VNi2Ga [I4/mmm, #139] / PBEsol / softest optical mode frequency at q = 0 (negative if unstable) 139.0 cm^-1
Zn2CdO3 [Cmc2_1, #36] / r2SCAN / atomic volume 13.2 Å³ per atom
Lu5ScSe4S4 [P1, #1] / r2SCAN / average distance from Lu to its 6 nearest neighbors 2.731 Å
In2PAs [P4/mmm], (110) surface, 13.9 Å film / PET-OMAD-S (machine-learned potential) / specific surface energy 0.38 J/m2
8H-zinc sulphide, vanadium substitutional on Zn (site 2 of 4), 1 out of 24 / r²SCAN+D3(BJ)-ATM / net spin magnetic moment per cell 3 μ_B / maximum local spin moment 2.376 μ_B
InB4N4P [R3m, #160] / HSE06 / average DOS within approximately ±0.4 eV of the Fermi level 0.100 states/eV per atom / Hill shear modulus 126.3 GPa / VRH Young's modulus 321.4 GPa / C11 356.4 GPa / C12 147.7 GPa / C13 141.5 GPa
Co2Ge [Pnma], (100) surface, 4.9 Å film / PBEsol+DMFT / largest persistent d-electron local moment in the paramagnet 1.283 μ_B / largest instantaneous d-electron local moment 1.745 μ_B / quasi-particle mass in units of the bare band mass 2.993
Au6Cu3Ga2(100) surface [P-1, #2], slab thickness = 9.1 Å / HSE06 / calculated band-gap energy 0.00 eV
Co2MoSi3 [R3m, #160], Sb_Si defect (site 1 of 3), 1 out of 12 / r²SCAN+rVV10 / calculated widest band gap in the vicinity of the Fermi level 0.292 eV / calculated HOMO-LUMO energy gap ΔEHL 0.000 eV
TiPd7(100) surface [I4/mmm, #139], slab thickness = 3.9 Å / HSE06 (remark: doubtful: it includes the strain energy of another functional's geometry) / specific surface energy 1.54 J/m2
ZrNiCuAl [P-3m1, #164], neutral Va_Ni defect, 32 atoms per supercell / r2SCAN / average nearest-neighbor outward relaxation at the defect site -0.007 Å / greatest distance moved by any host atom 0.194 Å
Sr2Cu2SSeF2 [P4mm, #99], neutral S_Cu defect, 32 atoms per supercell / r2SCAN / net spin magnetic moment per cell 1 μ_B / maximum local spin moment 0.145 μ_B
Nb2Mo2S3Se5 [P3m1, #156], Cr_Nb defect (site 2 of 2), 1 out of 6 / HISS / net spin magnetic moment per cell 4.892 μ_B / maximum local spin moment 2.921 μ_B
PoBiBr [P3m1, #156] / r²SCAN+D3(BJ) / orientationally averaged effective hole mass (harmonic average) 0.799 mₑ
Rb2HOCl [P21/m], (010) surface, 8.8 Å film / HSE12s / calculated band-gap energy 4.88 eV
Sr2Au2Bi [Cmmm, #65] / HSE06 (remark: doubtful: it includes the strain energy of another functional's geometry) / ΔHf -0.81 eV/atom
Ca2AgAl7 [C222] / PBEsol / unit cell dimension a 5.974 Å / cell parameter along the b axis 5.989 Å / unit cell dimension c 11.39 Å
Zr2Ti2NbN5 [R3m, #160] / HSE06 / average DOS within approximately ±0.4 eV of the Fermi level 0.328 states/eV per atom
Sr4CdInAg8Ga6 [I-42m, #121] / r2SCAN / average DOS within approximately ±0.4 eV of the Fermi level 0.497 states/eV per atom / mixing energy relative to Sr2InAg4Ga3 and Sr2CdAg4Ga3 in the P-4m2 structure 1.858 meV atom⁻¹
Ca2NbPt3Ge4 [C222], In substituting for Ge (site 3 of 3), 1 in 12 / HISS / average DOS within approximately ±0.4 eV of the Fermi level 0.344 states/eV per atom
B4As3P [P63mc] / r²SCAN+D4 (remark: doubtful: it includes the strain energy of another functional's geometry) / ΔHf -0.20 eV/atom
Eu2Zn4Si3Ge [Amm2, #38] / PBEsol+D3(BJ)+U / magnetization M 1.40 μB/atom
WRuO4(100) surface [Cmmm, #65], slab thickness = 10.2 Å / r²SCAN+rVV10 / average DOS within approximately ±0.2 eV of the Fermi level 0.597 states/eV per atom
KCNSe(010) surface [P2_1/c, #14], slab thickness = 11.2 Å / HSE12 / calculated band-gap energy 4.92 eV
Al5P3As2(010) surface [Cm, #8], slab thickness = 5.9 Å / HSE06 / electron affinity χ 4.94 eV
Ba2SeTe(100) surface [Pmmn, #59], slab thickness = 11.9 Å / BLYP (remark: doubtful: it includes the strain energy of another functional's geometry) / specific surface energy 0.47 J/m2
Cd3S2Te(11-20) surface [P3m1, #156], slab thickness = 10.7 Å / HISS+SOC / calculated minimum direct band gap 2.119 eV
UNI [P4/nmm], sheet, 1 layer / BEEF-vdW (remark: doubtful) / work function Φ 4.74 eV
AgNiO2 (silver nickelate) [C2/c, #15], (001)-oriented surface, slab thickness = 9.9 Å / LDA / magnetization M 0.20 μB/atom
NiAu4Ag(101) surface [P4/mmm, #123], slab thickness = 11.1 Å / PBEsol / work function Φ 5.07 eV
HfGeO4 (hafnium germanate) [P2_12_12, #18], neutral Va_Hf defect, 24 atoms per supercell / r2SCAN / average nearest-neighbor outward relaxation at the defect site 0.099 Å / greatest distance moved by any host atom 0.214 Å
SrGa2S4 [Cccm] / PBEsol / calculated widest band gap in the vicinity of the Fermi level 2.602 eV / calculated HOMO-LUMO energy gap ΔEHL 2.602 eV [expt.: SrGa2S4 (orthorhombic, Fddd): band gap 4.4 eV]